Within DFT (r2SCAN), WTa2Ba4O12 [R3m] (600 K) is found to have a median mean free path of heat-carrying phonons of 7.1 nm, a median v_g (heat carriers) of 2.5 km s⁻¹ and a median phonon lifetime (heat-carrying modes) of 2.9 ps. Within r²SCAN+U, PdMnY2O6 [P2_1/c] (300 K) is found to have a median mean free path of heat-carrying phonons of 33 nm, a median v_g (heat carriers) of 3.2 km s⁻¹ and a median phonon lifetime (heat-carrying modes) of 8.2 ps. holmium phosphate (HoPO4) [I4_1/amd] (300 K) was studied in DFT (r2SCAN), where its median mean free path of heat-carrying phonons equals 80 nm, its median v_g (heat carriers) equals 3.5 km s⁻¹ and its median phonon lifetime (heat-carrying modes) equals 23 ps. holmium niobate (HoNbO4) [C2/c] (300 K) was studied in DFT (r2SCAN), where its median mean free path of heat-carrying phonons equals 20 nm, its median v_g (heat carriers) equals 2.9 km s⁻¹ and its median phonon lifetime (heat-carrying modes) equals 5.8 ps. Within DFT (r2SCAN), Mn5Ge3 [P6_3/mcm] (300 K) is found to have a median mean free path of heat-carrying phonons of 9.9 nm, a median v_g (heat carriers) of 2.4 km s⁻¹ and a median phonon lifetime (heat-carrying modes) of 5.0 ps. Within r²SCAN+rVV10, mackinawite (iron(II) sulfide) [P4/nmm] (300 K) is found to have a median mean free path of heat-carrying phonons of 41 nm, a median v_g (heat carriers) of 2.7 km s⁻¹ and a median phonon lifetime (heat-carrying modes) of 15 ps. V2HfF8 [C2/m] (600 K) was studied in r²SCAN+U, where its median mean free path of heat-carrying phonons equals 11 nm, its median v_g (heat carriers) equals 2.5 km s⁻¹ and its median phonon lifetime (heat-carrying modes) equals 3.6 ps. antifluorite CoLi6O4 (300 K) was studied in r²SCAN+U, where its median mean free path of heat-carrying phonons equals 25 nm, its median v_g (heat carriers) equals 4.2 km s⁻¹ and its median phonon lifetime (heat-carrying modes) equals 4.6 ps. Within r²SCAN+rVV10, BaAgAuGeS4 [C2] (at 300 K) is found to have a median mean free path of heat-carrying phonons of 21 nm, a median v_g (heat carriers) of 1.5 km s⁻¹ and a median phonon lifetime (heat-carrying modes) of 13 ps. Within r²SCAN+rVV10, GaRhSe3 [Pnma] (at 300 K) is found to have a median mean free path of heat-carrying phonons of 73 nm, a median v_g (heat carriers) of 1.9 km s⁻¹ and a median phonon lifetime (heat-carrying modes) of 35 ps. Within r²SCAN+rVV10, K2PrBr5 [Pnma] (at 300 K) is found to have a median mean free path of heat-carrying phonons of 12 nm, a median v_g (heat carriers) of 1.5 km s⁻¹ and a median phonon lifetime (heat-carrying modes) of 7.1 ps. In2SbP [I-42d] (at 600 K) was studied in r²SCAN+rVV10, where its median mean free path of heat-carrying phonons equals 190 nm, its median v_g (heat carriers) equals 2.2 km s⁻¹ and its median phonon lifetime (heat-carrying modes) equals 92 ps.